First-principles data

Within B3LYP-D4/C-PCM, the second intermediate in the aqueous cleavage of the Si-O bond of Si(CH2Cl)(OH)2-OSiH3 (a cluster model of a low-k film or a silane's monolayer) by HF (3 further explicit waters, etchant at 1 mol/L, associative path; at this point: adduct) is found to have a Si–O distance to the leaving group of 1.934 Å, a length of the new Si-F bond of 1.702 Å and a bond angle between the newly attached and departing groups of 176 deg.